NiSbTe [Pmn21]; r²SCAN; density of states within about 0.2 eV of the Fermi level 0.553 states/eV per atom; Drude plasma energy (mean over directions) 4.385 eV; resistivity times mean free path, ρλ (mean over directions) 14.41 10⁻¹⁶ Ω m²